First-principles data

formula  symmetry  case  functional  remark  result  experiment
Pb2ZrHfO6  Pm  -  DFT-LDA  -  hole mass (harmonic mean over directions) 0.573 m_e  -
CaMgF4  Cmc21  at 4 GPa  DFT (PBE)  doubtful  hole mass (harmonic mean over directions) 5.411 m_e  -
Ba2SrTi3O9  P4/mmm  -1.5% uniaxial strain along [100]  r2SCAN meta-GGA  doubtful  hole mass (harmonic mean over directions) 1.240 m_e  -
CuYS2  I-42d  -  DFT (PBE)  doubtful  hole mass (harmonic mean over directions) 1.598 m_e  -
Sc2AlN3  Immm  -0.5% biaxial strain in the (001) plane  MS2  -  hole mass (harmonic mean over directions) 0.397 m_e; energy relative to the unstrained cell 0.930 meV/atom; mean in-plane stress, positive in tension -2.642 GPa  -
SnMgSiGeN4  Cm  +1% biaxial strain in the (001) plane  mBJ  doubtful  hole mass (harmonic mean over directions) 0.739 m_e  -
CSiO4  P2_1  -  DFT (PBEsol)  -  hole mass (harmonic mean over directions) 2.507 m_e  -
Ba2TiSnO6  P4/mmm  +1% biaxial strain in the (110) plane  SCAN  -  hole mass (harmonic mean over directions) 1.198 m_e  -
SiO2  P6_222  +1% uniaxial strain along [0001], other dimensions held  DFT (PBE)  doubtful  hole mass (harmonic mean over directions) 2.736 m_e  -
MgZnO2  P3m1  -3% biaxial strain in the (10-10) plane, other dimensions held  r2SCAN+D4  -  hole mass (harmonic mean over directions) 1.286 m_e  -
SnSi4C5  Imm2  -  r2SCAN meta-GGA  -  hole mass (harmonic mean over directions) 0.577 m_e  -
TiSnS4  P3m1  -2.25% uniaxial strain along [11-20], other dimensions held  vdW-DF-C09  doubtful: the gap is so narrow that the bands may be inverted  hole mass (harmonic mean over directions) 0.202 m_e  -
CO2  C222_1  -  DFT (PBEsol)  doubtful  hole mass (harmonic mean over directions) 2.253 m_e  -
CdZnPbGeO6  R3  -  DFT (PBE)  doubtful  hole mass (harmonic mean over directions) 2.287 m_e  -
Ti3GeO8  Cm  -  DFT (PBEsol)  -  hole mass (harmonic mean over directions) 2.122 m_e  -
Li16TaNbP8O  R3  +1.5% biaxial strain in the (0001) plane  DFT (PBEsol)  doubtful: the k-points may have missed a band edge, or a crossing of bands  hole mass (harmonic mean over directions) 1.132 m_e  -
ZrTiO4  Cm  -1.6% uniaxial strain along [010]  DFT (PBEsol)  doubtful  hole mass (harmonic mean over directions) 4.121 m_e  -
2H-SiC  P6_3mc  +0.75% shear strain between [1-100] and [0001]  GFN1-xTB (tight binding)  -  hole mass (harmonic mean over directions) 1.055 m_e; energy relative to the unstrained cell 0.213 meV/atom; shear stress 0.806 GPa  unstrained SiC (4H, P63mc): hole mass = 1 m_e (300 K)
GeSiO4  C2  at 3 GPa  PBE+D3(BJ)  doubtful  hole mass (harmonic mean over directions) 3.564 m_e  -
BaSrZr2O6  Amm2  +3.38% shear strain between [100] and [010]  DFT (PBE)  doubtful  hole mass (harmonic mean over directions) 1.339 m_e  -
YLuTa2O8  C2  +2.4% biaxial strain in the (001) plane  DFT (PBE)  -  hole mass (harmonic mean over directions) 1.848 m_e; energy relative to the unstrained cell 8.466 meV/atom; mean in-plane stress, positive in tension 4.377 GPa  -
Ca4GeN4  P2_1/c  +1.5% biaxial strain in the (010) plane  r2SCAN meta-GGA  doubtful  hole mass (harmonic mean over directions) 1.153 m_e  -
Ga3AlN4  Cm  -1.5% uniaxial strain along [001]  DFT (PBEsol)  -  hole mass (harmonic mean over directions) 0.535 m_e; energy relative to the unstrained cell 2.353 meV/atom; uniaxial stress, positive in tension -4.413 GPa  -
In3GaAlP5  Imm2  +3.6% shear strain between [100] and [010]  DFT (PBEsol)  -  hole mass (harmonic mean over directions) 0.184 m_e; energy relative to the unstrained cell 2.393 meV/atom; shear stress 0.915 GPa  -
Ga2Al3P2As3  R3m  -  DFT (PBE)  -  hole mass (harmonic mean over directions) 0.210 m_e  -
CdGe2I6  P-3m1  +3% biaxial strain in the (0001) plane  rev-vdW-DF2  doubtful  hole mass (harmonic mean over directions) 0.788 m_e  -
ScInO3  R32  -  optB88-vdW  doubtful  hole mass (harmonic mean over directions) 1.404 m_e  -
Si2GeN4  P21/m  -  GFN1-xTB (tight binding)  -  hole mass (harmonic mean over directions) 2.068 m_e  -
Ga2AsP  Cm  +2% uniaxial strain along [001]  revPBE+D3  -  hole mass (harmonic mean over directions) 0.186 m_e  -
BaAl2HfO6  Imm2  -  RPBE  -  hole mass (harmonic mean over directions) 1.270 m_e  -
Cs4AlNbBr12  R-3m  -  DFT (PBE)  doubtful: the gap is so narrow that the bands may be inverted  hole mass (harmonic mean over directions) 2.508 m_e  -
tetragonal ZrO2  -  +1% uniaxial strain along [110]  DFT (PBEsol)  doubtful  hole mass (harmonic mean over directions) 1.481 m_e  -